Simulation summary

We ran GAM on RuInPb [Imma] and found that its density of states within about 0.4 eV of the Fermi energy is 0.757 states/eV per atom.
When Se substituting for S in HfSnS2Te2 [P-3m1] (1 in 8) is calculated with HSE06+D3(BJ) (remark: doubtful: it includes the strain energy of another functional's geometry), the substitution energy is 0.2 eV.
When Ir<sub>4</sub>Ti<sub>4</sub>LuGd [Cmmm] is calculated with PBEsol, the compression modulus is 158 GPa.
We ran r²SCAN on the point defect V<sub>Sb</sub> (q = 0) in ScSbO<sub>4</sub> [I4<sub>1</sub>md] (pure-element reservoirs, 24-atom supercell) and found that its ΔE<sub>f</sub> is 13.3 eV.
We ran r²SCAN on the (001) SnZnCa surface [Pnma] (15.9-Å-thick slab) and found that its average nearest-neighbor distance is 2.849 Å, its slab thickness between the outermost nuclei is 14.99 Å and its min. internuclear distance is 2.644 Å.
We ran r2SCAN+D3(BJ) on a two-dimensional structure of SnSSe [P6<sub>3</sub>mc] (3 layers thick) (remark: doubtful) and found that its ionization potential is 6.7 eV.
We ran PBEsol on the (11-20) Sn<sub>2</sub>Zn<sub>2</sub>CaBa surface [P-3m1] (9.3-Å-thick slab) and found that its density of states within about 0.2 eV of the Fermi energy is 0.205 states/eV per atom.
We ran r2SCAN+SOC on the point defect V<sub>Si</sub> (q = 0) (site 1 of 3) in W<sub>2</sub>GeSi<sub>3</sub> [P2<sub>1</sub>/m] (24-site supercell) and found that its density of states within about 0.4 eV of the Fermi energy is 0.326 states/eV per atom.
We ran HSE06 on the point defect Cd<sub>In</sub> in In<sub>2</sub>Pd<sub>9</sub>La [P4/mmm] (substitution level 1/4) and found that its substitution energy is 1.0 eV.
We ran PET-OMat-S (machine-learned potential) on PdPt<sub>2</sub>Fe<sub>3</sub> [P2/m] and found that its ΔH<sub>f</sub> is -0.2 eV per atom.
When Zn substituting for Ga in CdGa2O4 [P-42m] (1 in 8) is calculated with r²SCAN, the total magnetization of the cell is 1 μ_B and the largest local magnetic moment (spin contribution) is 0.157 μ_B.
When the (10-10) surface of ScCoGe [P-62m] (16.5 Å film) is calculated with r²SCAN, the work function φ is 3.6 eV.
We ran HSE06 on the point defect V<sub>P</sub> (q = 0) in La<sub>3</sub>P<sub>2</sub>S [P-3m1] (54-site supercell) and found that its density of states within about 0.4 eV of the Fermi energy is 0.294 states/eV per atom.
We ran HSE06 on the (100) surface of Rb2HgGeSe4 [I-4] (11.6 Å film) and found that its ionization potential is 5.8 eV.
We ran PBEsol on the (001) surface of SrBiAs [Cmcm] (10.8 Å film) and found that its work function φ is 3.6 eV.
When the (001) MoUC<sub>2</sub> surface [Pnma] (11.0-Å-thick slab) is calculated with PBEsol, the work function φ is 4.8 eV.